{"compound": "pristine (100) surface of TiN", "system": "reaction GaCl3 → GaCl2* + Cl* at a full inhibitor layer of aniline (bound by aniline → C6H6N* + ½ H2; 4.5 per nm²), less one molecule per cell,, in-plane cell area 1.78 nm², pressure of the gas 10 Pa", "method": "transition-state theory on r²SCAN+rVV10", "remark": "not checked against measurements; from a constrained structure, not a true saddle; no saddle was found; with estimated vibrations", "lg(r_net / s⁻¹) per site, competing pathways excluded, T = 150 °C": 4.3, "lg(r_net / s⁻¹) per site, competing pathways excluded, T = 250 °C": 4.2, "lg(r_net / s⁻¹) per site, competing pathways excluded, T = 350 °C": 4.2}
{"compound": "clean Cu(111) surface", "system": "reaction [C5H7O2]* + CoCp(CO)2 → [C5H7O2]Co(C5H5)(CO)* + CO (CoCp(CO)2 = dicarbonyl(cyclopentadienyl)cobalt) at a full inhibitor layer of acetylacetone (enol) (bound by Hacac → C5H7O2* + ½ H2; 2.7 per nm²), in-plane cell area 1.48 nm², pressure of the gas 10 Pa", "method": "transition-state theory on r²SCAN+rVV10", "remark": "not checked against measurements; a higher saddle may lie on the way; no saddle was found; the products lie above the transition state; with estimated vibrations", "lg(r_net / s⁻¹) per site, competing pathways excluded, T = 150 °C": -18.1, "lg(r_net / s⁻¹) per site, competing pathways excluded, T = 250 °C": -14.3, "lg(r_net / s⁻¹) per site, competing pathways excluded, T = 350 °C": -11.7}
{"compound": "aminated m-HfO2(001) (3.8 μ-NH2 and 3.8 μ-OH per nm²)", "system": "reaction MoCl5 → MoCl4* + Cl*, in-plane cell area 1.06 nm², pressure of the gas 10 Pa", "method": "transition-state theory on rev-vdW-DF2//r²SCAN+rVV10", "remark": "this method missed its lab check on sticking probabilities; a higher saddle may lie on the way; an unconfirmed saddle; the adsorbed molecule has a nearly broken bond; the product can fall back, so it assumes a further step that takes 1 s; the saddle may be that of another motion; the slab has a lower form; with estimated vibrations", "lg(r_net / s⁻¹) per site, competing pathways excluded, T = 150 °C": -0.1, "lg(r_net / s⁻¹) per site, competing pathways excluded, T = 250 °C": -0.8, "lg(r_net / s⁻¹) per site, competing pathways excluded, T = 350 °C": -2.8, "lg(r_net / s⁻¹) per site, competing pathways excluded, T = 450 °C": -4.4}
{"compound": "clean Ru(0001) surface", "system": "reaction Ru(tmm)(CO)3 → C7H5O3Ru* + H* (by C-H scission; Ru(tmm)(CO)3 = tricarbonyl(trimethylenemethane)ruthenium) at a full inhibitor layer of FC6H4NH2 (bound by FC6H4NH2 → C6H5NF* + ½ H2; 2.5 per nm²), less one molecule per cell,, in-plane cell area 1.57 nm², pressure of the gas 10 Pa", "method": "transition-state theory on rev-vdW-DF2//r²SCAN+rVV10", "remark": "not checked against measurements; from a constrained structure, not a true saddle; the rate leaves out the wait in a deeper state, so may be far too fast; the top may be a constrained point on the way into the layer; with estimated vibrations", "lg(r_net / s⁻¹) per site, competing pathways excluded, T = 150 °C": -4.9, "lg(r_net / s⁻¹) per site, competing pathways excluded, T = 250 °C": -4.3, "lg(r_net / s⁻¹) per site, competing pathways excluded, T = 350 °C": -3.8}
{"compound": "W(110) with a (2×1) overlayer of 0.5 ML O in threefold hollow sites", "system": "reaction Hf(NMe2)4 → Hf(NMe2)3* + NMe2* (Hf(NMe2)4 = tetrakis(dimethylamido)hafnium) at a full inhibitor layer of butanethiol (bound by BuSH → C4H9S* + ½ H2; 5.3 per nm²), in-plane cell area 1.70 nm², pressure of the gas 10 Pa", "method": "transition-state theory on r²SCAN+rVV10", "remark": "not checked against measurements; from a constrained structure, not a true saddle; the final products' energy is unknown; with estimated vibrations", "lg(r_net / s⁻¹) per site, competing pathways excluded, T = 150 °C": -77.1, "lg(r_net / s⁻¹) per site, competing pathways excluded, T = 250 °C": -63.7, "lg(r_net / s⁻¹) per site, competing pathways excluded, T = 350 °C": -54.6}
{"compound": "non-crystalline SiO2 with 4.1 surface OH groups per square nanometer", "system": "reaction O-H* + AlHMe2 → O-AlHMe* + CH4 (AlHMe2 = hydridodimethylaluminium) at a full inhibitor layer of (dimethylamino)trimethylsilane (bound by SiMe3(NMe2) + H* → SiC3H9* + C2H7N; 2.8 per nm²), in-plane cell area 1.45 nm², pressure of the gas 10 Pa", "method": "transition-state theory on rev-vdW-DF2//r²SCAN+rVV10", "remark": "not checked against measurements; one patch of a glass that a learned potential made; the slab has a lower form; with estimated vibrations", "lg(r_net / s⁻¹) per site, competing pathways excluded, T = 150 °C": -4.3, "lg(r_net / s⁻¹) per site, competing pathways excluded, T = 250 °C": -3.9, "lg(r_net / s⁻¹) per site, competing pathways excluded, T = 350 °C": -3.6}